Computed values

## LaPdZn4Ga2 in P4/mmm
DFT-r2SCAN results
incompressibility: 85 GPa

## Ca4U2O9 in Cc
DFT-r2SCAN results
V/N: 14.8 Å³ per atom

## orthorhombic BiCrO3
a study of an altermagnet's splitting in HSE06 (with r²SCAN+U's k-mesh correction) results
remark: from a coarse k-mesh
mean altermagnetic spin-splitting energy calculated with the HSE06 hybrid functional: 0.046 eV

## tetragonal GaV2O4 in I41md
r²SCAN+U results
enthalpy of formation: -2.37 eV per atom